{"formula": "Rh2CoNi5Ag4", "sg": "P1, No. 1", "xc": "HSE12s", "remark": "doubtful: it includes the strain energy of another functional's geometry", "energy of mixing from RhCo3Ag2 and RhNi3Ag2 in the Cm structure [meV/atom]": 6.220}